Simulation summary

Task: estimate the r²SCAN+rVV10 result for a-ZnO-In2O3-HfO2-MgO (molar ratio 64.3:17:9.4:9.4) (remark: a learned potential made the glass).
Answer: density 6.272 g/cm³, Young's modulus 103 GPa, mean coordination of the cations 4.79, mean bond length 2.059 Å and formation energy -1.92 eV/atom

Q: What does r²SCAN+rVV10 give for a-HfO2-BaO (molar ratio 63:37) (remark: a learned potential made the glass)?
A: The density is 7.570 g/cm³, the Young's modulus is 86.8 GPa, the mean coordination of the cations is 6.35, the mean bond length is 2.367 Å and the formation energy is -3.57 eV/atom.